Formula; Symmetry; System; Method; Remark; Result; measured
NaLi2BiCl6; R3; on the lattice of NaLi2BiBr6; HSE06; -; calculated direct gap Eg,dir 5.008 eV; -
Mg2PN3; Cmc21; -1% biaxial strain in the (100) plane; r2SCAN; -; "maximum first-shell Mg–neighbour separation r_max 2.136 Å; lattice strain Δd/d0 of the (100) planes 0.704 %"; -
GaAsO4; C2221; -; MACE-MPA-0 (machine-learned potential); -; heat of formation -1.66 eV atom⁻¹; GaAsO4 (P3121): formation enthalpy = -240.6 kcal/mol (298 K)
ordered Ge0.6Sn0.4Se0.8Te0.2; R3m; -; PBEsol; -; heat of formation -0.28 eV atom⁻¹; -
GaAl5SbAs5; P3m1; under biaxial strain of -4.5% in the (0001) plane, other dimensions fixed; evGW0@r2SCAN; -; calculated bandgap 0.99 eV; -
Sr2N2F; C2/c; -; PBEsol; -; bulk modulus B0 56 GPa; -
ordered Sn0.25Ge0.125Si0.625; P3m1; +0.8% (0001) biaxial strain; OFR2; -; calculated bandgap 0.00 eV; -
Al3P2As; Pmn21; -; GFN1-xTB (tight binding); -; "G_VRH 34.83 GPa; Young's modulus E in the Hill approximation 89.50 GPa; Poisson's ratio (Hill) 0.285; hardness (Vickers, empirical estimate) 5.259 GPa; polycrystalline longitudinal elastic wave velocity vl 6.420 km s⁻¹; transverse acoustic velocity vT in polycrystalline form 3.521 km s⁻¹"; -
titanium tin indium oxide (Ti5SnIn2O2); I4/mmm; -; HSE06; -; V/N 15.9 Å^3/atom; -
ordered Hg0.375Zn0.625S0.625Se0.375; P3m1; -; optB86b-vdW; doubtful: it includes the strain energy of another functional's geometry; heat of formation -0.53 eV atom⁻¹; -
ZrPt2SSe5; P3m1; -; HSE06+D3(BJ); doubtful: it includes the strain energy of another functional's geometry; heat of formation -0.81 eV atom⁻¹; -
K2CdZrO4; I-4; -; r2SCAN+D3(BJ)-ATM; -; V/N 18.2 Å^3/atom; -
BaSrPI; R3m; -; AFQMC; -; cohesive energy of the solid 3.766 eV atom⁻¹; -
rubidium indium sulfide (RbInS2); I4/mcm; -; PBEsol; -; "direction-averaged hole mass mh (harmonic mean) 0.716 mₑ; G_VRH 14.43 GPa; Young's modulus E in the Hill approximation 36.34 GPa; elastic stiffness c11 45.83 GPa; elastic stiffness c12 9.39 GPa"; -
SnNb2O6; C2/c; -; HSE06; -; calculated direct gap Eg,dir 2.803 eV; -
BeAg2SiS4; I-4; -; r2SCAN+SOC; -; me* 0.26 mₑ; -